We ran PBEsol on monoclinic NaLiZnGeSe$_4$ (space group Pc, monoclinic) (remark: doubtful: the cell and its end members may not have kept one structure) and found that its mixing energy relative to Li$_2$ZnGeSe$_4$ and Na$_2$ZnGeSe$_4$ in the Pc structure is 22.59 meV atom⁻¹.